DFT results

Formula; Space group; System; Method; Remark; Result
hydrogenated amorphous silicon carbonitride (a-SiCN:H, 39 at.% H, Si36N22C28H54 cell); -; reaction Si-C + CH3OH → Si-OCH3 + H-C of one molecule with one Si-C bond, attack on Si bonded to 2 N and 2 C, cleaving one 1.92 Å bond to C that carries 1 H and 3 Si, at 93°, 102° and 146° to that bond, site chosen for low TS energy; r²SCAN on r²SCAN+rVV10 geometries; "barely checked against measurements; the glass is a bond-switching model; probably about 0.2 eV too low, to judge by coupled cluster on molecules"; "transition-state energy (relative to the free gas and the empty glass) 0.68 eV; activation barrier (from the molecule's lowest state beside the bond) 0.96 eV"
tantalum carbide; Fm-3m; germanium diffusing by the vacancy mechanism, C-site substitutional–vacancy pair, vacancy also on the C site; PBEsol on r²SCAN geometries; "not checked against measurements; activation energies built on it missed their lab check"; "migration barrier (in all three dimensions) 3.70 eV; top of the highest hop in which the guest moves (above the lowest guest-vacancy pair) 3.70 eV"